Computed values

γ-GaSe, Zn substituting for Se (Zn_Se) (site 2 of 2), site fraction 1/14 by rev-vdW-DF2 -> energy of substitution 3.2 eV
PdSn₄ (C2/m), Pb substituting for Sn (Pb_Sn) (site 3 of 3), site fraction 1/24 by optB88-vdW (remark: doubtful: it includes the strain energy of another functional's geometry) -> energy of substitution 0.1 eV
Y4Ag (I4/m), Au substituting for Ag, 1 in 5 by r²SCAN+SOC -> energy of substitution -1.3 eV
β-B₃Si, Br substituting for B (Br_B) (site 4 of 4), site fraction 1/48 by LDA (remark: doubtful: it includes the strain energy of another functional's geometry) -> energy of substitution 6.3 eV
Hf₃C₂Si (P6₃/mmc), Nb substituting for Hf (Nb_Hf) (3-fold site), site fraction 1/18 by PBEsol -> energy of substitution 0.5 eV
Si₇C₃ (Cm), Bi substituting for Si (Bi_Si) (site 4 of 7), site fraction 1/21 by r²SCAN+D3(BJ)-ATM (remark: doubtful: it includes the strain energy of another functional's geometry) -> energy of substitution 2.1 eV
Ti₃VCN₃ (R3m), P substituting for N (P_N) (site 2 of 3), site fraction 1/12 by r²SCAN -> energy of substitution 3.3 eV
TaW₂SnS₈, Se substituting for S (Se_S) (next to 3 W) in a sheet, site fraction 1/32 by SevenNet-0 (machine-learned potential) -> energy of substitution 0.3 eV
D022 VPt3 (I4/mmm), Fe substituting for Pt (site 2 of 2), 1 in 24 by SevenNet-0 (machine-learned potential) -> energy of substitution 0.4 eV
chalcopyrite AgGaSe2 (I-42d), In substituting for Ga, 1 in 8 by r²SCAN -> energy of substitution 0.1 eV
MoAl₅ (R3̄c), Zr substituting for Mo (Zr_Mo), site fraction 1/8 by PBEsol -> energy of substitution 0.0 eV
Ga₇Te₁₀ (R32), Pt substituting for Te (Pt_Te) (site 3 of 5), site fraction 1/20 by optB88-vdW (remark: doubtful: it includes the strain energy of another functional's geometry) -> energy of substitution 1.1 eV
SrYPb₆ (Fm3̄m), Ag substituting for Pb (Ag_Pb), site fraction 1/24 by PBEsol (remark: doubtful) -> energy of substitution 0.4 eV
Fe₃Co₂Ni₇ (Pm), Zn substituting for Ni (Zn_Ni) (site 3 of 4), site fraction 1/14 by PET-OMat-S (machine-learned potential) -> energy of substitution 0.1 eV
HgAl₂S₄ (I4̄), Cd substituting for Al (Cd_Al) (site 1 of 2), site fraction 1/10 by LDA (remark: doubtful: it includes the strain energy of another functional's geometry) -> energy of substitution 3.1 eV
delafossite CuAlO2 (R-3m), As substituting for O, 1 in 14 by r²SCAN+D3(BJ)-ATM -> energy of substitution 9.0 eV
K₂AuBi (Cmcm), Ge substituting for Bi (Ge_Bi), site fraction 1/8 by r²SCAN -> energy of substitution 1.1 eV
TaCr₂ (Fd3̄m), Pt substituting for Ta (Pt_Ta), site fraction 1/8 by MS1 (remark: doubtful: it includes the strain energy of another functional's geometry) -> energy of substitution -0.5 eV
ZnTe (F-43m), Be substituting for Zn, 1 in 16 by r²SCAN -> energy of substitution 0.3 eV
AgBC₄N₄ (P4̄3m), Se substituting for N (Se_N), site fraction 1/16 by vdW-DF-cx (remark: doubtful: it includes the strain energy of another functional's geometry) -> energy of substitution 3.0 eV
HfSnS₂Te₂ (P3m1), Bi substituting for Te (Bi_Te) (site 4 of 4), site fraction 1/12 by optB88-vdW (remark: doubtful: it includes the strain energy of another functional's geometry) -> energy of substitution 1.6 eV
Ni3Si (Pm-3m), Be substituting for Ni, 1 in 24 by r²SCAN+rVV10 -> energy of substitution -0.2 eV
LaAuO (P4/nmm), Ni substituting for Au, 1 in 16 by PBEsol -> energy of substitution 1.7 eV
FeAl₆ (Cmcm), Ni substituting for Al (Ni_Al) (site 3 of 3), site fraction 1/24 by HSE06 -> energy of substitution -0.4 eV
Cd2HgSe2Te (P3m1), S substituting for Te, 1 in 4 by HSE06 (remark: doubtful: it includes the strain energy of another functional's geometry) -> energy of substitution -0.1 eV
TiPdZn2 (F-43m), Ag substituting for Pd, 1 in 8 by HSE06 -> energy of substitution 1.6 eV
Zr₅Sn₃C (P6₃/mcm), In substituting for Sn (In_Sn), site fraction 1/12 by r²SCAN+rVV10+SOC (remark: doubtful: it includes the strain energy of another functional's geometry) -> energy of substitution 0.7 eV
Ba₂Sn₃S₈ (C2/m), As substituting for S (As_S) (site 2 of 3), site fraction 1/16 by LDA (remark: doubtful: it includes the strain energy of another functional's geometry) -> energy of substitution 2.3 eV
chalcopyrite ZnSnP₂ (I4̄2d), W substituting for Sn (W_Sn), site fraction 1/8 by r²SCAN+rVV10 -> energy of substitution 1.8 eV
RhCu₂In (P4/mmm), Ge substituting for In (Ge_In), site fraction 1/8 by BEEF-vdW (remark: doubtful: it includes the strain energy of another functional's geometry) -> energy of substitution -0.1 eV
Fe₁₃Ge₃ (Pm3̄m), Al substituting for Ge (Al_Ge), site fraction 1/6 by PBEsol -> energy of substitution -0.2 eV
GeSi₃C₃Sn (Amm2), B substituting for C (B_C) (4-fold site), site fraction 1/12 by PBEsol -> energy of substitution -0.2 eV